Computed values

| compound | symmetry | system | method | remark | highest-frequency Γ mode without LO–TO splitting [cm^-1] |
|---|---|---|---|---|---|
| Ta4Mo | R-3m, rhombohedral | - | DFT (r2SCAN) | without LO-TO splitting | 210 |
| Li3LaBi2 | P-3m1, trigonal | - | DFT (r2SCAN) | without LO-TO splitting | 348 |
| ordered Cs0.25Rb0.25Na0.5Br0.25Cl0.75 | Cm, monoclinic | - | hybrid DFT (HSE06) | without LO-TO splitting | 181 |
| ZnSiPBi | I212121, orthorhombic | - | PET-OMat-S+D3(BJ) (machine-learned potential) | without LO-TO splitting | 413 |
| VInSbF6 | P3, trigonal | - | hybrid DFT (HSE06) | doubtful: it relaxed to a cell whose proportions differ from the given one's by over 8%; without LO-TO splitting | 505 |
| Fr2KYI6 | Fm-3m, cubic | - | PET-MAD-S 1.6 (machine-learned potential) | without LO-TO splitting | 157 |
| MgGa2Se4 | P-42m | - | PBEsol+D3(BJ)-ATM | without LO-TO splitting | 316 |
| ordered Sn0.375Si0.125Ge0.5 | Amm2, orthorhombic | +1% equibiaxial strain in (100), other strain components zero | MACE-MPA-0 (machine-learned potential) | without LO-TO splitting | 290 |
| Hf2Zr2O | P4/mmm, tetragonal | - | hybrid DFT (HSE06) | without LO-TO splitting | 446 |
| KAuBr2 | P63/mmc, hexagonal | using the KAuCl2 cell parameters | DFT (r2SCAN) | without LO-TO splitting | 276 |
| NaIn2GaBr4 | P2/m, monoclinic | using the NaIn2GaI4 cell parameters | DFT-PBEsol | without LO-TO splitting | 104 |
| MnInAl2 | I4/mmm, tetragonal | - | DFT-PBEsol | without LO-TO splitting | 321 |